First-principles data

crystal	space group	system	method	remark	result
Ca4FeO5	C2/m	T/K = 300	r2SCAN+U	-	cubic-to-harmonic force ratio in percent at classical thermal displacements 15; % of heat-carrying phonon scattering from 4ph processes 18; 100 × κ_C/(κ_P + κ_C) 9
SrBi2ZrO6	R3	electrons in the conduction band	r2SCAN + spin-orbit coupling	-	Seebeck coefficient at 600 K and a carrier concentration of 1e+18 cm⁻³ -679 μV K⁻¹; Seebeck coefficient at 600 K and a carrier concentration of 1e+19 cm⁻³ -481 μV K⁻¹; Seebeck coefficient at 600 K and a carrier concentration of 1e+20 cm⁻³ -285 μV K⁻¹; Seebeck coefficient at 600 K and a carrier concentration of 1e+21 cm⁻³ -104 μV K⁻¹
defect chalcopyrite cadmium indium telluride	-	-	r2SCAN and r2SCAN+rVV10	-	n_o 2.906; refractive index for light polarized along the c axis 2.910
Mn3Co4Al	I4/mmm	-	r²SCAN	without LO-TO splitting	maximum zone-center phonon frequency (no LO-TO splitting) 355 cm-1